r²SCAN predicts that In2GaAl3As6 [C2/m] has a volume of 20.1 Å³/atom.

HSE06@PBE predicts that the (010) surface of Al3PAs2 [Imm2] (12.0 Å film) has an electron affinity of 4.08 eV.